With HSE06, we obtain for MgVO2(OH)2 in #18 a calculated least direct gap of 2.33 eV.
With GGA-PBE, we obtain for Mg2TeS in #55 a density of 2.97 g/cm³, an energy above competing phases of 38 meV/atom and a cohesive energy of 3.24 eV/atom.